Simulation summary

formula & symmetry & theory & remark & result \\
\hline
intermetallic MgInSc2Ni & Cmcm & r2SCAN meta-GGA & - & density of states within about 0.4 eV of the Fermi level 0.493 states/eV per atom; highest zone-centre vibration of the computed cell 264.1 cm⁻¹ \\
AlB2P3 & P3m1 & DFT (PBEsol) & doubtful: it relaxed to a cell whose proportions differ from the given one's by over 8% & density of states within about 0.4 eV of the Fermi level 0.095 states/eV per atom \\
rock-salt indium monoselenide & - & SOGGA & - & density of states within about 0.4 eV of the Fermi level 0.466 states/eV per atom \\
CdO & Fm-3m & rev-vdW-DF2 & - & density of states within about 0.4 eV of the Fermi level 0.319 states/eV per atom; highest zone-centre vibration of the computed cell 379.2 cm⁻¹ \\
intermetallic BaSrGa2Al2 & P4mm & HSE12 & - & density of states within about 0.4 eV of the Fermi level 0.198 states/eV per atom \\
lanthanum ruthenium germanide (LaRuGe) & P4/nmm & r²SCAN+SOC & - & density of states within about 0.4 eV of the Fermi level 0.675 states/eV per atom \\
intermetallic ZrNbGa4 & F-43m & SCAN+rVV10 & - & density of states within about 0.4 eV of the Fermi level 0.337 states/eV per atom \\
TiSe & P4/mmm & HSE06 hybrid DFT & - & density of states within about 0.4 eV of the Fermi level 0.256 states/eV per atom \\